Calculated properties

Crystal	Space group	System	Method	Remark	Result
gas-phase CuCl···BH₃ adduct formed prior to ligand exchange to CuH and BH₂Cl	-	in the singlet electronic state	PBE0-D3(BJ)//ωB97X-D3(BJ)	not checked against measurements	H(298 K) − ΣH(free reactants, 298 K) -112.5 kJ mol⁻¹
GaN (gallium nitride)	-	vacancy on the nitrogen sublattice neighboring a vacancy on the gallium sublattice, charge -1, spin 1/2, about C1 symmetry, nucleus: Ga with 4 N at 1.92 to 1.96 Å, 1.92 Å from the atom with the most spin, the lower in isotropic coupling's size of 2 such	r2SCAN on HSE06 geometries	the isotropic part lacks core polarization; in a test radical the isotropic part was over 25% off the all-electron value	Fermi contact term for ⁶⁹Ga -101 MHz; dipolar hyperfine coupling T(⁶⁹Ga) (A∥ = A_iso + 2T) 1.06 MHz
single Sb atom on a freestanding 1L graphene sheet with no defects	-	at the energy maximum along the penetration reaction coordinate	r2SCAN+rVV10	-	atom–sheet distance, measured from the sheet's mid-plane 0.49 Å; net atomic charge of Sb from Bader analysis 1.58 e; local magnetic moment on the Sb atom from Hirshfeld partitioning 0.03 μB; spin moment of the whole cell (N↑ − N↓) 1 μB; nearest-neighbour Sb–C distance 1.99 Å; sheet deformation energy 15.11 eV
clean MgO(100) surface	-	surface Mg atom (bonded to 5 O, and to N of the adsorbate; 0.1 Å above the adsorbate-free surface's top heavy atom; one of 3 alike) beside intact adsorbed Zr(NEtMe)4, surface concentration Γ = 0.71 nm⁻²	HSE06 ΔSCF on r2SCAN+rVV10 geometries	its lab check passed, but had no case like this	Mg 2p3/2 relative binding energy (substrate line set to zero) 0.49 eV
hydrogenated amorphous silicon, with 10% H (modelled as H12Si108)	-	one H2O molecule, at one cell's lowest site, centred 2.54 Å from the nearest atom of the undisturbed glass, closest contact H to H 1.83 Å, at rest	r2SCAN+rVV10	a learned potential made the glass; for the intact gas, which may also react with the glass	net AIM charge on the molecule -0.05 e; largest bond distance within the molecule 0.983 Å; maximum host-atom displacement 0.51 Å; strain energy of the glass network 0.40 eV
surface reaction SiOC(CH₃)(CHC(CH₃)(O))(ads) → acac(ads) + Si(ads) on Co(0001)	-	acac: acetylacetonate	RPBE//rev-vdW-DF2	not checked against measurements	surface reaction energy ΔE, each adsorbate in its own cell 0.42 eV
gaseous Cu(hfac)(CO)	-	hfac: hexafluoroacetylacetonato	PBE0-D3(BJ)	-	permanent electric dipole moment 2.34 D; HOMO level -7.76 eV; calculated ε_LUMO − ε_HOMO 5.15 eV; E_ZPE 197.7 kJ mol⁻¹; standard molar entropy at 298 K 524 J/(mol K); harmonic vibrational frequency of the most intense IR band 2222 1/cm
ZrO₂-on-SiO₂ dielectric stack on the (001) surface of silicon	-	O atom (bonded to 3 Zr at 2.04 to 2.18 Å; 1.3 Å into the amorphous ZrO2 from the SiO2/ZrO2 interface nearest the channel's lower face) in a stack	r2SCAN ΔSCF on HSE06 geometries	atoms' shifts narrowly missed their lab check; one small model of the interface; a final state kept from drawing electrons into an empty level; includes this model's interface dipole	O 1s CLS (ref. mean BE inside a-SiO₂ on the upper channel surface) -1.57 eV
reaction cyclo[CH2CH2CH2CH2CH]* → cyclo[CH2CH2CH2CHCH]* + H* on Al-terminated γ-TiAl(110)	-	-	rev-vdW-DF2	not checked against measurements	surface reaction energy ΔE, each adsorbate in its own cell -0.14 eV
α-Al₂O₃	R3̄c, #167	interstitial ruthenium atom, total magnetic moment 1 μB for q = +1 and 2 μB for q = 0	HSE06 hybrid DFT	the spin is unsure; such values missed their lab check	0 K emission peak width (FWHM) for capture of a VBM hole by the 0 charge state 0.75 eV
an O vacancy in amorphous In-Ga-Zn oxide (In:Ga:Zn = 4:2:3)	-	-	HSE06 (relaxed in HSE06)	a learned potential made the glass; not checked against measurements; the RPA puts such levels lower in energy	std. dev. over samples of the +2/0 transition energy level, most stable site for each charge 0.11 eV
alpha-quartz SiO₂	P3₂21, #154	germanium dopant on a silicon site neighboring a carbon dopant on an oxygen site, charge 0, spin 1, about C1 symmetry, nucleus: O with 1 Si at 1.60 Å and 1 Ge at 1.74 Å, 2.93 Å from the atom with the most spin	r2SCAN on HSE06 geometries	in a test radical the isotropic part was over 25% off the all-electron value	¹⁷O isotropic hyperfine coupling constant -5.20 MHz; ¹⁷O anisotropic hfi parameter (A∥ − a)/2 -1.47 MHz
amorphous Ta2O5 with 4.7 OH per nm²	-	reaction Ru(tmm)(CO)3 → Ru(tmm)(CO)2* + CO (Ru(tmm)(CO)3 = tricarbonyl(trimethylenemethane)ruthenium) at a full inhibitor layer of acetic acid (bound by AcOH + OH* → C2H3O2* + H2O; 3.9 per nm²), 1.27 nm² cell	rev-vdW-DF2//r2SCAN+rVV10	not checked against measurements; an unconfirmed saddle; one patch of a glass that a learned potential made; the reference layer relaxed to a lower form; the slab has a lower form	apparent barrier (transition state vs. separated reactants) 1.15 eV; E_TS − E_IS, with the adsorbed state as initial state (IS) 1.80 eV; ΔE_TS = E_TS(with inhibitor) − E_TS(without inhibitor), best site on each surface 0.27 eV
layered hexagonal (held flat) AlN with Sc on 8.33% of the cation sites	-	clamped to the wurtzite phase's (0001) plane at -2% biaxial strain, one quasi-random Al44Sc4N48 cell	r2SCAN+rVV10	-	mean Bader net atomic charge on aluminum 2.53 e; mean Bader net atomic charge on scandium 1.84 e; mean Bader net atomic charge on nitrogen -2.47 e
epitaxial two-monolayer Ni film constrained to the in-plane lattice of its Cu(100) substrate	-	-	DFT (PBEsol)	the added element's arrangement is assumed	d-band centre of top-layer Ni with respect to E_F -1.41 eV
TaSi₂ (tantalum silicide)	P6₂22, #180	vacancy on the tantalum sublattice	RPBE + transition-state theory with r2SCAN vibrations	the same calculation in r2SCAN missed its lab check on diffusion in compounds; a lower path may exist	base-10 logarithm of the c-axis defect diffusivity in cm²/s at 300 °C -42.5
amorphous Ga₂O₃	-	O atom (bonded to 3 Ga at 1.82 to 1.91 Å), undefected host, quenched structure no. 1	r2SCAN with semicore states	such values missed their lab check; a learned potential made the glass	C_Q (e²qQ/h) of ¹⁷O 6.21 MHz
c-In₂O₃	-	interstitial hydrogen atom neighboring a nitrogen dopant on an oxygen site, lowest-energy structure taken separately for each charge	HSE06 hybrid DFT	the pair may not be bound; not checked against measurements	relaxation volume for q = +3, E_F at the VBM 13.9 Å3; relaxation volume ΔV_rel of the +3 charge state, Fermi energy at the conduction band edge 31.8 Å3
[WO₂(H₃SiO₄)(OH)(H₂O)₂]⁰(aq)	-	distorted octahedral, singlet, ligand bound by 1 O, protonated at O ×3; ligand, in any protonation state: silicate	B3LYP-D4/C-PCM with no outer waters	-	O–H bond length of the H with the most positive partial charge 0.971 Å; zero-point energy (ZPE) 306.7 kJ mol⁻¹; coordination number of W 6
rutile TiO2 with 1 Zr for Ti in 8 formula units	-	(110) film clamped to the lattice of SnO2, space group P1, the ideal rutile cell's axes a ≤ b, single domain at 0 K and fixed strain	DFT (PBEsol)	the same calculation in r2SCAN+rVV10 missed its lab check; functionals give different space groups; for one orientation of the dopants; the cell is polar, so this may be a frozen ferroelectric's response; undoped rutile TiO2 comes out much too soft	mean static relative permittivity 122; static k value in the film thickness direction 80.5; static dielectric constant along a 77.4; ε_b(0) 63.1; ε_c(0) 225
a free-standing (001) film of 6 cation layers cut from monoclinic (P21/c) HfO2	-	with 2 × (O replaced by 2 F) on each face per 26 Å² cell	r2SCAN+rVV10	not checked against measurements; the k-mesh can miss a band edge	average bulk-based EA of the two surfaces 4.94 eV
intermetallic Al₃Sc	Pm3̄m, #221	unsupported 3.07-nm-thick nanosheet with (111) faces, made, slab of 13 atomic layers, ordered N adlayer (3.5 atoms/nm²) on the top surface	RPBE on rescaled r2SCAN geometries	not checked against measurements	surface binding energy per adsorbed N atom with respect to ½ N₂ (negative if favourable, not ZPE-corrected) -0.92 eV
Mg-doped rutile TiO₂ with 1 Mg replacing Ti and 1 O vacancy per 8 formula units	-	coherent epitaxial (101) film on IrO₂, most stable of the arrangements tested, P1 structure, in the ideal rutile frame	DFT (PBEsol)	not checked against measurements; for one orientation of the dopants	lattice parameter a 4.640 Å; b-axis length 4.473 Å; unit-cell edge length c 2.989 Å; formula unit volume V_fu 31.00 Å3; maximum lattice angle deviation from 90° 1.5 °
the reaction W(CH3)* + O* → W(CH2)* + OH* on W(110)	-	-	r2SCAN+rVV10//rev-vdW-DF2	the same calculation in rev-vdW-DF2 missed its lab check	activation energy relative to the separately adsorbed reactants 1.50 eV